BaSr2HfTi2O9 (P-3m1)
functional: DFT-PBE
remark: doubtful: the cell and its end members may not have kept one structure
energy of mixing from Ba3HfTi2O9 and Sr3HfTi2O9 in the P-3m1 structure: 3.849 meV/atom